Calculated properties

* WSi$_{8}$ (space group I4/mmm), in the unit cell of WAl$_{8}$: DFT-r2SCAN DOS near E$_{F}$ (about ±0.2 eV) 0.389 states/eV per atom